Computed values

Q: What does HISS give for a thin (010)-oriented layer of Ag2RbCl3 (film thickness ~8 Å, plane indexed on the ordered lattice)?
A: The ionization energy is 6.96 eV.

Task: estimate the DFT (PBEsol) result for Zn2Ni6C [Fm-3m, #225].
Answer: bulk modulus 212 GPa

Task: estimate the EAM (force field) result for the Mo3Ti5(110) surface [P4/mmm, #123] (film thickness 6.7 Å).
Answer: surface energy 1.61 J/m²

Q: What does r²SCAN+D3(BJ)-ATM give for Y5ZrSb6 [C2/m]?
A: The density of states within about 0.4 eV of the Fermi level is 0.276 states/eV per atom.

Q: What does DFT (r2SCAN) give for substitutional Ta on the Ti site (site 2 of 3) in PdTi5 [Cmmm, #65] (1/20 substitution)?
A: The lattice constant a is 4.433 Å, the lattice constant b is 13.83 Å, the lattice constant c is 3.229 Å, the mean distance from the doped site to its 14 nearest neighbours is 2.962 Å and the change in volume per atom is 0.235 %.

Task: estimate the PET-OMat-S (machine-learned potential) result for substitutional Ga on the Au site (next to 9 Au and 3 Sn) in SnAu5 [R32, #155] (1/20 substitution).
Answer: substitution energy -0.02 eV

Task: estimate the MACE-MPA-0 (machine-learned potential) result for BiCu3Ba2O6 [P4/mmm, #123].
Answer: shear modulus (Hill average) 28.41 GPa, Young's modulus (Hill average) 74.76 GPa, elastic constant C11 168.3 GPa, elastic constant C12 71.22 GPa, elastic constant C13 33.24 GPa and elastic constant C33 70.54 GPa

Task: estimate the TASK result for the (110) surface of BeCdO2 [I-42d] (9.8 Å film).
Answer: electron affinity 2.86 eV

Q: What does PET-OMat-S (machine-learned potential) give for the Sn2RuY(001) surface [Cmcm, #63] (film thickness 7.4 Å)?
A: The surface energy is 1.06 J/m².

Task: estimate the hybrid DFT (HSE06) result for the (001) surface of Fe3Si4 [C2/m] (4.4 Å film) (remark: doubtful: it includes the strain energy of another functional's geometry).
Answer: surface energy 1.67 J/m²

Task: estimate the r²SCAN+rVV10 result for the Al5CoRh4(110) surface [P4/mmm, #123] (film thickness 8.3 Å).
Answer: surface energy 2.37 J/m²

Q: What does r²SCAN+D3(BJ) give for the PdYBC(100) surface [P4/nmm, #129] (film thickness 5.6 Å)?
A: The surface energy is 2.27 J/m².

Q: What does hybrid DFT (HSE06) give for Tl3Au3Ba [Pmmn, #59]?
A: The density of states within about 0.4 eV of the Fermi level is 0.359 states/eV per atom.

Task: estimate the DFT (PBEsol) result for the (110) surface of LiScPdGe [F-43m] (8.8 Å film).
Answer: work function 2.90 eV

Task: estimate the DFT-LDA result for AlGaS3 [R3c, #161] (remark: doubtful).
Answer: electron effective mass 0.18 electron masses

Q: What does optB86b-vdW give for Pd4Ni2Ge2Si [Amm2]?
A: The density of states within about 0.4 eV of the Fermi level is 0.284 states/eV per atom.

Task: estimate the hybrid DFT (HSE06) result for ZnPtSc [P-62m, #189].
Answer: formation energy -1.02 eV per atom

Task: estimate the DFT (r2SCAN) result for Ni3Cr3Ca2SrP6 [F222, #22].
Answer: density of states within about 0.4 eV of the Fermi level 0.599 states/eV per atom and energy of mixing from SrCrNiP2 and CaCrNiP2 in the I-4m2 structure 7.404 meV/atom

Q: What does r²SCAN+rVV10 give for Ni substituting for Ru in MgLaRu2Ge2 [P4mm] (1 in 8)?
A: The substitution energy is 0.47 eV.

Q: What does hybrid DFT (HSE06) give for the (11-20) surface of SrIrNiZn [R3m] (6.3 Å film) (remark: doubtful: it includes the strain energy of another functional's geometry)?
A: The surface energy is 1.34 J/m².

Q: What does DFT-LDA give for the fcc cobalt(111) surface (film thickness 10.0 Å)?
A: The magnetic moment is 1.60 μB per atom.

Q: What does MVS give for an isolated sheet of SnTaS4 [P2_1/m, #11] (layer number N = 1) (remark: doubtful)?
A: The density of states within about 0.2 eV of the Fermi level is 0.209 states/eV per atom.

Q: What does hybrid DFT (HSE06) give for substitutional Sc on the Hf site in ordered Hf0.5Zr0.5Cr2 [F-43m, #216] (1/4 substitution)?
A: The density of states within about 0.4 eV of the Fermi level is 0.553 states/eV per atom.

Task: estimate the DFT (PBEsol) result for Al substituting for Ge (site 1 of 2) in Y8Ge5Sn [I-4] (5% Al).
Answer: density of states within about 0.4 eV of the Fermi level 0.414 states/eV per atom

Task: estimate the DFT (PBEsol) result for Au5Ag3Li3 [Cm, #8].
Answer: density of states within about 0.4 eV of the Fermi level 0.258 states/eV per atom and energy of mixing from Li3Au8 and Li3Ag8 in the C2/m structure -31.80 meV/atom

Q: What does HISS give for FeIr3 [Pm-3m]?
A: The density of states within about 0.4 eV of the Fermi level is 0.560 states/eV per atom, the spin polarisation near the Fermi level is -12.63 % and the largest spin moment on one atom is 3.709 μB.

Task: estimate the HSE03 result for Ba2CuO2F2 [I4/mmm].
Answer: density of states within about 0.4 eV of the Fermi level 0.096 states/eV per atom

Q: What does DFT (r2SCAN) give for a neutral Se-on-S antisite (site 1 of 3) in ordered Mg0.5Zn0.5S0.75Se0.25 [Pm, #6] (32-atom supercell, elemental reference states)?
A: The formation energy is 0.29 eV.

Q: What does DFT (PBEsol) give for RhIrLaAs2 [P4/nmm, #129]?
A: The density of states within about 0.2 eV of the Fermi level is 0.679 states/eV per atom.

Task: estimate the r²SCAN+rVV10 result for the AuAsO3(100) surface [C2/m, #12] (film thickness 9.7 Å).
Answer: electron affinity 5.78 eV

Q: What does DFT (r2SCAN) give for substitutional In on the Mg site in Fe3Mg2P [R-3m, #166] (doped with 12.5% indium) (remark: not the ground state)?
A: The density of states within about 0.4 eV of the Fermi level is 0.591 states/eV per atom, the spin polarisation near the Fermi level is -37.32 %, the net spin moment of the cell is 22.71 μB and the largest spin moment on one atom is 2.157 μB.

Task: estimate the DFT (r2SCAN) result for a neutral Sn-on-Zr antisite in ZrSnCl6 [R-3, #148] (32-atom supercell, elemental reference states) (remark: doubtful: it includes the strain energy of another functional's geometry).
Answer: formation energy 4.97 eV